PBEsol predicts that YZnPb (P63/mmc) has a DOS within ~0.4 eV of EF of 0.203 states/eV per atom.
r²SCAN gives monoclinic Co-Ru-Cu compound CoRuCu10 (Pm) a DOS within ~0.4 eV of EF of 0.515 states/eV per atom and a spin polarisation of the electronic states near the Fermi level of -22.53 %.
LDA gives tetragonal Rh-Au-Cd-In compound RhAuCd2In2 (P4/mmm) a DOS within ~0.4 eV of EF of 0.469 states/eV per atom.
WC gives tetragonal Ta-W-Mo compound TaW2Mo5 (I4/mmm) a DOS within ~0.4 eV of EF of 0.504 states/eV per atom.
PBEsol predicts that orthorhombic calcium vanadium oxide CaV4O10 (Pmm2) (FM spin arrangement) has a DOS within ~0.4 eV of EF of 0.269 states/eV per atom, a spin polarisation of the electronic states near the Fermi level of 77.10 % and a maximum atom-resolved spin moment of 0.650 μ_B.
r²SCAN gives tetragonal calcium ruthenium iron oxide Ca3RuFe2O9 (P4/mmm) a DOS within ~0.4 eV of EF of 0.225 states/eV per atom, a spin polarisation of the electronic states near the Fermi level of 1.34 % and a maximum atom-resolved spin moment of 3.365 μ_B.
AM05 predicts that SrCu5Te6 (C2/m) has a DOS within ~0.4 eV of EF of 0.412 states/eV per atom.
HISS predicts that trigonal W-Ti-Co-Al compound WTiCo8Al2 (P3m1) has a DOS within ~0.4 eV of EF of 0.348 states/eV per atom, a spin polarisation of the electronic states near the Fermi level of -6.88 % and a maximum atom-resolved spin moment of 1.949 μ_B.